Simulation summary

PdSiTe [Pca21], +3% biaxial strain in the (100) plane by LAK (remark: doubtful: the average over energy may be far from the value at the Fermi level itself, and can even change the other way) => D(E) averaged from about 0.4 eV below to about 0.4 eV above E_F 0.188 states/eV per atom
trigonal ZrSnPt3Se10 [P3m1, #156], +1.6% biaxial strain in the (0001) plane by HSE06+D3(BJ) => D(E) averaged from about 0.4 eV below to about 0.4 eV above E_F 0.106 states/eV per atom, elastic strain energy 6.224 meV per atom, average of the two in-plane principal stresses (tension taken as positive) 2.908 GPa